Simulation summary

Formula & Symmetry & Case & Theory & Computed band gap [eV] & measured \\
\hline
B19 WIr(001) & - & slab thickness = 9.7 Å & PBE & 0.00 & - \\
thortveitite-type In2Ge2O7(110) & #12 & slab thickness = 10.6 Å & HSE06 & 3.16 & bulk In2Ge2O7 (C2/m): band gap 4.43 eV \\
ZnCdSn2O6 (zinc cadmium tin oxide) & #146 & - & HSE06 & 2.94 & - \\
ZnO (zinc oxide) & - & (10-10) facet, slab thickness = 14.2 Å & HSE06@PBE & 2.44 & bulk ZnO (wurtzite, P63mc): band gap 3.2 eV \\
LiSbSe2 & Cm & (010) surface, 11.2 Å film & HSE06@PBE & 0.45 & - \\
ScGaAlN3 (scandium gallium aluminum nitride) & #44 & - & LDA & 1.51 & - \\
In2AlGaO6 & R3 & - & r2SCAN+D4 & 2.83 & - \\
NaInTe2 (sodium indium telluride) & #140 & (101) facet, slab thickness = 10.8 Å & PBE & 0.93 & - \\